| Formula | Symmetry | Case | Method | Workfunction [eV] | lab value |
|---|---|---|---|---|---|
| half-Heusler TiFeSb(110) surface | - | - | r²SCAN | 4.1 | - |
| A15 Nb3Bi(211) surface | - | - | r²SCAN | 3.8 | - |
| SrCu2Sb2 | P4/nmm | (111) surface | r²SCAN+rVV10 | 4.1 | - |
| Ti2Si | I4/mcm | (112) surface | LDA | 4.0 | - |
| SrCu2Sn2 | C2/m | (20-1) surface | r²SCAN | 2.9 | - |
| Hf3Zr2Ge3(312) surface | Cmcm, #63 | - | r²SCAN | 3.8 | - |
| Cs2Au3Bi5(321) surface | Ibam, #72 | - | r²SCAN+rVV10 | 3.5 | - |
| Heusler Au2ZrIn(331) surface | - | - | r²SCAN+rVV10 | 4.6 | - |
| Sc | Fm-3m | (111) surface | r²SCAN | 3.7 | Sc (phase not stated): work function 3.5 eV (polycrystal, preferred literature value) |
| Sc4AgZn3(11-23) surface | R-3m, #166 | - | r²SCAN | 3.6 | - |
| silver subfluoride (Ag2F) | P-3m1 | (01-11) surface | r²SCAN+rVV10 | 4.7 | - |
| MnFeCo2(112) surface | P4/mmm, #123 | - | r²SCAN | 4.1 | - |